Calculated properties

amorphous InGaZnO_x (In/Ga/Zn molar ratio 2/1/1), O atom (neighbours Zn at 1.90 Å (which has 4 O), Zn at 2.01 Å (4 O), In at 2.17 Å (5 O), In at 2.25 Å (5 O); 2.56 Å from the defect) at an O vacancy holding two H (charge 0; as two H on metals; the missing O was bonded to 1 In, 1 Ga and 2 Zn; nearest metals In at 1.9 Å, Ga at 2.0 Å, Zn at 2.1 Å, Zn at 2.2 Å and Zn at 3.6 Å) by r2SCAN ΔSCF (remark: not checked against measurements; a learned potential made the glass) -> oxygen 1s core-level binding energy minus its mean value in the film without defects 0.12 eV